First-principles data

crystal; symmetry; functional; ε′(633 nm); optical dielectric constant (imaginary part, 633 nm)
rhombohedral Sc8As4PS3; R-3m, #166; r2SCAN meta-GGA; 7.1; 7.0